DFT results

1. methyl-functionalized amorphous SiO₂ (model of SiOCH) with 2.8 Si-CH₃/nm² and 1.4 OH/nm², (1-ethyl-1,4-cyclohexadiene)(ethylbenzene)ruthenium adsorbed, 1.45 nm² cell: r2SCAN+rVV10 (remark: one patch of a glass that a learned potential made; the slab may have a lower form) shortest distance from the molecule's Ru to the surface's H 2.83 Å, net Bader charge of the adsorbed molecule 0.04 e
2. amorphous InGaZnO₄ with a low mass density of 5.53 g cm⁻³, O atom (bonded to 2 Ga and 1 Zn; 3.38 Å from the defect) at interstitial H (charge -1; as a hydroxyl; nearest metals Zn at 2.4 Å, Zn at 2.4 Å, Ga at 2.5 Å, In at 2.9 Å and Ga at 2.9 Å): HSE06 on r2SCAN geometries (remark: such values missed their lab check; a learned potential made the glass; metals trap two of the electrons, and in HSE06 such forms are almost never as stable as charge +1; includes a lasting rearrangement of the glass) quadrupole coupling C_Q of ¹⁷O 5.72 MHz